| compound | symmetry | system | functional | remark | result |
|---|---|---|---|---|---|
| Sc$_2$Hf$_2$O$_5$Se$_2$ | I4/mmm, #139 | - | DFT (PBEsol) | - | elastic constant C$_{13}$ 102.0 GPa; elastic constant C$_{33}$ 228.4 GPa; elastic constant C$_{44}$ 32.54 GPa; Poisson's ratio (Voigt–Reuss–Hill average) 0.332; polycrystalline longitudinal sound velocity 5.559 km s⁻¹; S-wave velocity of the polycrystalline material 2.791 km s⁻¹ |
| Al$_5$P$_4$As | I$\bar{4}$m2, #119 | - | DFT (PBEsol) | - | elastic constant C$_{13}$ 63.84 GPa; elastic constant C$_{33}$ 123.2 GPa; elastic constant C$_{44}$ 57.63 GPa; Poisson's ratio (Voigt–Reuss–Hill average) 0.275; empirical-model Hv 6.702 GPa; polycrystalline longitudinal sound velocity 7.350 km s⁻¹ |
| NbTi$_3$Sb$_2$P$_2$ | P3m1, #156 | - | DFT (PBEsol) | without LO-TO splitting | maximum zone-center phonon frequency (no LO-TO splitting) 431 cm^-1 |
| KMg4SbBi2 | P4/mmm | +2.4% uniaxial strain along [001] | DFT (PBEsol) | - | calculated VBM–CBM gap 0.69 eV |